First-principles data

[rev-vdW-DF2//r2SCAN+rVV10] amorphous SiO2 with 4.1×10¹⁴ OH/cm², bis(ethylcyclopentadienyl)ruthenium adsorbed on a full inhibitor layer of HCOOH (bound by HCOOH + OH* → CHO2* + H2O; 4.1 per nm²), less one molecule per cell,, 1.45 nm² cell (remark: not checked against measurements; one patch of a glass that a learned potential made; the slab has a lower form): adsorption energy of the intact molecule, negative when bound = -0.75 eV